Task: estimate the DFT-LDA result for an NbOI2-type monolayer of NbOBr2 (at +4% biaxial strain, relaxed from a polar start) (remark: not checked against measurements).
Answer: 2D stress along the metal-oxygen chain axis (positive if tensile) 3.85 N/m and 2D stress along the halogen-bridged axis (positive if tensile) 2.72 N/m

Q: What does r²SCAN give for a monolayer of NbOCl2 isostructural with NbOI2 (under +1% biaxial strain, relaxed from a polar initial structure) (remark: not checked against measurements)?
A: The 2D stress along the metal-oxygen chain axis (positive if tensile) is 1.07 N/m and the 2D stress along the halogen-bridged axis (positive if tensile) is 0.78 N/m.